formula & space group & theory & result \\
\hline
orthorhombic Sr2CaS3 & Immm & r²SCAN+rVV10 & rms atomic displacement of strontium per Cartesian direction at 0 K 0.041 angstrom; rms atomic displacement of calcium per Cartesian direction at 0 K 0.052 angstrom; rms atomic displacement of sulfur per Cartesian direction at 0 K 0.053 angstrom \\
tetragonal K2PdH4 & I4/mmm & r²SCAN & rms atomic displacement of potassium per Cartesian direction at 0 K 0.068 angstrom; rms atomic displacement of palladium per Cartesian direction at 0 K 0.048 angstrom; rms atomic displacement of hydrogen per Cartesian direction at 0 K 0.154 angstrom \\
Co6GaAl5 & Cmmm & r²SCAN & rms atomic displacement of cobalt per Cartesian direction at 0 K 0.037 angstrom; rms atomic displacement of gallium per Cartesian direction at 0 K 0.036 angstrom; rms atomic displacement of aluminum per Cartesian direction at 0 K 0.045 angstrom \\
ilmenite-type LiAsO3 & R-3 & r²SCAN & rms atomic displacement of lithium per Cartesian direction at 0 K 0.087 angstrom; rms atomic displacement of arsenic per Cartesian direction at 0 K 0.033 angstrom; rms atomic displacement of oxygen per Cartesian direction at 0 K 0.051 angstrom \\
YCuO3 & Pbcm & r²SCAN & rms atomic displacement of yttrium per Cartesian direction at 0 K 0.035 angstrom; rms atomic displacement of copper per Cartesian direction at 0 K 0.036 angstrom; rms atomic displacement of oxygen per Cartesian direction at 0 K 0.054 angstrom \\
orthorhombic CsFe2S3 & Cmcm & r²SCAN+rVV10 & rms atomic displacement of cesium per Cartesian direction at 0 K 0.048 angstrom; rms atomic displacement of iron per Cartesian direction at 0 K 0.047 angstrom; rms atomic displacement of sulfur per Cartesian direction at 0 K 0.057 angstrom \\
monoclinic C7H7NO6Zn & C2/c & r²SCAN+rVV10 & rms atomic displacement of nitrogen per Cartesian direction at 0 K 0.059 angstrom; rms atomic displacement of hydrogen per Cartesian direction at 0 K 0.133 angstrom; rms atomic displacement of zinc per Cartesian direction at 0 K 0.048 angstrom; rms atomic displacement of carbon per Cartesian direction at 0 K 0.059 angstrom; rms atomic displacement of oxygen per Cartesian direction at 0 K 0.071 angstrom \\
KNd2NbO6 & C2/m & r²SCAN & rms atomic displacement of potassium per Cartesian direction at 0 K 0.056 angstrom; rms atomic displacement of neodymium per Cartesian direction at 0 K 0.032 angstrom; rms atomic displacement of niobium per Cartesian direction at 0 K 0.032 angstrom; rms atomic displacement of oxygen per Cartesian direction at 0 K 0.057 angstrom \\